Computed values

When Zn2As2O7 [C2/m, monoclinic] (+2% uniaxial deformation along [010]) is calculated with r²SCAN, the lattice constant a is 6.605 Å, the lattice constant b is 8.651 Å, the lattice constant c is 4.769 Å, the density is 4.937 g/cm³, the mean distance to the nearest neighbour is 1.754 Å and the shortest distance from O to its first shell of neighbours is 1.686 Å.

We ran PBE on In3AuNi2 [Cmmm, orthorhombic] (-1% uniaxial deformation along [010]) and found that its lattice constant a is 5.692 Å, its lattice constant b is 9.082 Å, its lattice constant c is 4.484 Å, its density is 9.438 g/cm³, its mean distance to the nearest neighbour is 2.685 Å and its shortest distance from Au to its first shell of neighbours is 2.680 Å.

We ran PBEsol on ZnCuMg [Imma, orthorhombic] (+3% uniaxial deformation along [100]) and found that its lattice constant a is 5.144 Å, its lattice constant b is 5.034 Å, its lattice constant c is 6.951 Å, its density is 5.655 g/cm³, its mean distance to the nearest neighbour is 2.621 Å and its shortest distance from Mg to its first shell of neighbours is 2.862 Å.

We ran PBEsol on AlGa2LuS6 [R3, rhombohedral] (biaxially strained by +3% in the (0001) plane) and found that its lattice constant a is 6.444 Å, its lattice constant c is 16.51 Å, its density is 4.478 g/cm³, its mean distance to the nearest neighbour is 2.423 Å, its shortest distance from Lu to its first shell of neighbours is 2.647 Å and its longest distance from Lu to its first shell of neighbours is 2.684 Å.